Calculated properties

compound	theory	Zr-N distance to the leaving ligand in the reactant [Å]	total Wiberg-Mayer bond order to the leaving ligand	relaxed force constant of the bond that breaks [N/m]	Bader charge on the leaving ligand in the reactant [e]	electronic dissociation energy to unrelaxed fragments [kJ/mol]
gas-phase reaction ZrCl2(NMe2)2 → ZrCl2(NMe2) + NMe2	PBE0-D3(BJ)	1.999	1.07	327	-0.50	392